DFT results

Crystal; Space group; System; Theory; Remark; Result
Rb2H2Te; C2/c; (010) surface, 8.9 Å film; LDA; -; calculated minimum direct band gap 2.069 eV
YNb2Al4; I4/mmm; neutral Y-on-Al antisite, 28-atom cell; HSE06; doubtful: the average over energy may be far from the value at the Fermi level itself, and can even change the other way; density of states N(E) averaged over approximately EF ± 0.4 eV 0.442 states/eV per atom